| formula | space group | system | method | remark | result |
|---|---|---|---|---|---|
| hexagonal SrNi3Si2 | P63/mmc, hexagonal | neutral B interstitial defect, 36-atom cell, from the pure elements | r²SCAN | doubtful | formation energy 1.64 eV |
| cubic SiSn | I213, cubic | (001) facet, 10.7 Å film, hydrogen-capped | r²SCAN | - | theoretical band gap Eg 0.00 eV |
| TiBr2 | C2/m | - | PBEsol+DMFT | - | theoretical band gap Eg 0.00 eV |
| In7AlP7As | Pm | neutral In vacancy (site 4 of 7), 32-atom cell | DSH | doubtful | total magnetic moment per cell 0.500 μ_B; maximum local spin moment 0.309 μ_B |
| rhombohedral Ca4Au2Ge | R-3m, rhombohedral | - | MGGAC | - | theoretical band gap Eg 0.00 eV |
| monoclinic Fe2Pd8Al | C2/m, monoclinic | (001) facet, 11.6 Å film | r²SCAN | - | average DOS within approximately ±0.2 eV of the Fermi level 0.596 states/eV per atom; spin polarisation near the Fermi level -43.57 %; maximum local spin moment 3.575 μ_B |
| tetragonal ZrTa2WC4 | I-4m2, tetragonal | neutral W vacancy, 32-atom cell, from the pure elements | PET-OMat-S (machine-learned potential) | - | formation energy 2.19 eV |
| hexagonal Ru3Ga | P63/mmc, hexagonal | - | HSE06 | - | formation enthalpy 0.06 eV atom⁻¹ |
| tetragonal Zr2TaGe2 | P4/mbm, tetragonal | (100) facet, 3.5 Å film | r²SCAN | - | E_surf 2.44 J/m² |
| tetragonal Ir5InAl4 | P4/mmm, tetragonal | (101) facet, 8.8 Å film | r²SCAN+SOC | - | theoretical band gap Eg 0.00 eV |
| chalcopyrite ZnSnN2 | I-42d, tetragonal | (110) facet, 6.7 Å film | r²SCAN | - | E_vac − E_VBM 5.59 eV |
| tetragonal CaCu2Zn2 | I4/mmm, tetragonal | neutral Cu self-interstitial, 25-atom cell | PBEsol | - | average DOS within approximately ±0.4 eV of the Fermi level 0.430 states/eV per atom |